With RPBE//r²SCAN+rVV10, we obtain for the reaction SiH4(g) + H* → SiH3* + H2(g) (exchange with a surface group; the molecule's Si atom gives one of its own H atoms to the leaving group, and takes the surface's) at a surface Si atom on H-covered Si(001)-2×1, with one P atom just under the site (2.36 nm² cell) (remark: not checked against measurements) an adsorption energy before reaction (negative if bound) of 0.18 eV, a reaction energy after desorption of the gaseous product, relative to the separated reactants of 0.07 eV, a reaction energy from separated reactants to adsorbed products, before desorption of 0.08 eV and a desorption energy of the gaseous product of 0.00 eV.
With binary-encounter-Bethe (BEB) theory on Hartree-Fock orbitals with an ωB97M-V threshold, we obtain for gaseous PH2Ph (name: phenylphosphine) (remark: not checked against measurements) an electron-impact ionisation rate coefficient for Maxwellian electrons at kT = 2 eV of 6.2e-16 m³/s, an electron-impact ionisation rate coefficient for Maxwellian electrons at kT = 3 eV of 4.4e-15 m³/s, an electron-impact ionisation rate coefficient for Maxwellian electrons at kT = 5 eV of 2.5e-14 m³/s and an electron-impact ionisation rate coefficient for Maxwellian electrons at kT = 10 eV of 1.2e-13 m³/s.
Calculations on near-interfacial O_i defect in an a-HfO2/a-InGaZnO4 stack (3.9 Å into the amorphous HfO2 from interface 1, bonded to 3 Hf + 1 O at charge +2, bonded to 3 Hf at charge -2) with HISS (remark: one site in one model; not converged with the cell's size; the same calculation in HSE06 missed its lab check) yield an effective correlation energy U_eff at charge state +1 of 0.84 eV and an effective correlation energy U_eff at charge state 0 of 0.76 eV.
Calculations on gaseous P(NH2)3 (name: triaminophosphine) with ωB97M-V without VV10//ωB97X-D3(BJ) yield a dipole moment μ of 1.30 D.
With r²SCAN+rVV10, we obtain for an O atom (in CH3O3S; bonded to S; accepting 2 H bonds from O) of the adsorbed product of the step OH* + MeSO3H → O3SMe* + H2O on α-cristobalite SiO2(101) surface with 4.9 single silanol groups per nm² (coverage 0.61 per nm²) (remark: the product may have lower forms) an O-S bond distance of 1.45 Å, a length of the shortest hydrogen bond accepted from O (H to acceptor) of 1.78 Å and a vertical position with respect to the top non-H surface atom prior to adsorption of 1.0 Å.
With r²SCAN+rVV10, we obtain for a shorted capacitor of polar (Pca21) ZrO2 (001) between Ag(111) electrodes (8 cation planes thick, fcc Ag strained to fit the film, abrupt single-domain model, polarization counted from cubic fluorite) (remark: not checked against measurements; the electrode is strained by up to 5.3%) a normalized out-of-plane polarization P/P_bulk in the middle of the film of 100 %.
Calculations on the band of the bend of SiH bonded to three Si (4 modes per cell) at the reacting site before the step SiH2Cl2(g) → SiH2Cl* + Cl* (at two bonded surface atoms (bare Ge and bare Ge)) on Si(110) with adsorbed H covering the rest of the surface (1.3 nm² cell) with rev-vdW-DF2 yield an intensity-weighted band center in the harmonic approximation of 603 cm^-1.
Calculations on a surface Cu atom (bonded to 9 Cu, and to Cl of the adsorbate; 0.1 Å above the adsorbate-free surface's top heavy atom; one of 2 alike) beside intact adsorbed SbCl3 on pristine copper (111) substrate (coverage 1.14 per nm²) with RPBE ΔSCF on r²SCAN+rVV10 geometries (remark: its lab check passed, but had no case like this; at best metastable, as a reacted form is lower) yield a Cu 2p3/2 core-level binding energy relative to E_F (calibrated against one experimental peak) of 932.64 eV and a ΔE_B(Cu 2p3/2) relative to the substrate line of -0.17 eV.
Calculations on Co incorporated on the Si sublattice in VSi2 [P6222, #180] with r2SCAN (remark: it's magnetic in only some functionals) yield an Ω_rel (supercell size: 243 sites) of 0.3 Å3, a separation between the defect atom and its nearest Si neighbour of 2.40 Å, a distance of the Co defect atom from the centre of its site of 0.06 Å, a Bader charge of the Co defect atom of -0.31 e and a Co defect site moment along the supercell's total magnetic moment of 1.42 Bohr magnetons.
With optB88-vdW//r²SCAN+rVV10, we obtain for the reaction O-[C4H12NSi]* + HfCp2Me2 → O-Hf(C5H5)2Me* + [C4H12NSi]Me (HfCp2Me2 = bis(cyclopentadienyl)dimethylhafnium) at a full inhibitor layer of bis(dimethylamino)dimethylsilane (bound by SiMe2(NMe2)2 + H* → SiC4H12N* + C2H7N; 1.7 per nm²), less one molecule per cell, on a-HfO2 with a surface OH coverage of 6.7 per nm² (1.19 nm² cell) (remark: not checked against measurements; one patch of a glass that a learned potential made; other bonds change too) a reaction energy with the products still adsorbed, referenced to the separated reactants of -1.21 eV and an overall energy change of reaction from isolated reactants to isolated products of -0.23 eV.
Calculations on the elementary step SiH3SiH2SiH2* + * → SiH2SiH2* + SiH3* on tetragonal MoSi2(112) with Si termination with r²SCAN+rVV10//rev-vdW-DF2 (remark: not checked against measurements) yield a ΔE of reaction with adsorbates at infinite separation of -0.91 eV.
With harmonic transition-state theory on r²SCAN+rVV10//rev-vdW-DF2, we obtain for the reaction MoBr4* → MoBr3* + Br* on Mo(110) precovered with 5.3 Br per nm² (1.12 nm² cell) (remark: the same calculation in rev-vdW-DF2 missed its lab check on clean surfaces' barriers; the layer rearranges into a higher form than its reference, and a lower one may exist; the barrier may be too high, as the path starts above the reactants' lowest state; no saddle, and the path may rise further) a log10 of the site-normalized backward rate constant in s⁻¹ at unit coverages, 300 °C of 2.0.